the study of doping limits (r2SCAN, against HSE06's band edges) gives ScNbNi2Sn2 (space group R3m) an n-type pinning energy below the CBM of -0.28 eV, a p-type doping limit above the VBM of -0.07 eV and a minimum of the electron and hole doping limits of -0.28 eV.

r²SCAN predicts that orthorhombic NaGaSiO$_4$ (space group Pna2$_1$) has a ρ$_{calc}$ of 3.30 g/cc, an E$_{compound}$ − E$_{competing}$ phases of 23 meV/atom and a cohesive energy (E$_{coh}$) of 5.35 eV per atom.

r²SCAN gives Li$_\text{i}$ in orthorhombic Ba$_5$Ga$_6$O$_{14}$ (space group Cmc2$_1$) an excess volume of the cell with one added Li atom over the pristine cell of 10.7 Å³ and a Li-induced change in net cell magnetic moment (one atom added) of 0.00 μ_B.

r2SCAN+rVV10 gives orthorhombic CsNa$_2$AuS$_2$ (space group Pnnm) a ρ$_{calc}$ of 4.13 g/cc, an E$_{compound}$ − E$_{competing}$ phases of 44 meV/atom and a cohesive energy (E$_{coh}$) of 3.20 eV per atom.

r2SCAN+rVV10 predicts that BaZnOTe (space group Cmcm) has a ρ$_{calc}$ of 6.21 g/cc, an E$_{compound}$ − E$_{competing}$ phases of 72 meV/atom and a cohesive energy (E$_{coh}$) of 4.13 eV per atom.

r²SCAN predicts that Mn5Co6Ga (space group Immm) has a volume per atom of 11.4 Å³ per atom.

r²SCAN predicts that orthorhombic Mg$_2$Si$_5$N$_8$ (space group Pmn2$_1$) has a total magnetic moment per atom of 0.00 μB per atom.

HSE06+D3 predicts that triclinic K$_2$SnSe$_3$ (space group P$\bar{1}$) has a ΔE$_f$ of -1.03 eV per atom.